First-principles data

crystal	space group	system	theory	result
Hf3VS4Se4	Pm	-	HSE06+D3(BJ)	electronic DOS in a window of about ±0.4 eV centered on the Fermi energy 0.192 states/eV per atom; spin polarisation of the electronic states near the Fermi level 49.58 %; largest local magnetic moment (spin contribution) 1.629 μB
Au5Cu3Sn8 intermetallic	P-3m1	Si_Sn center (site 4 of 4), 1 out of 24	HISS	electronic DOS in a window of about ±0.4 eV centered on the Fermi energy 0.287 states/eV per atom